compound, space group, case, theory, γ_surf [J/m²]
MoGeSi, P4/nmm, "(100) surface, 5.1 Å film", DFT-r2SCAN, 2.1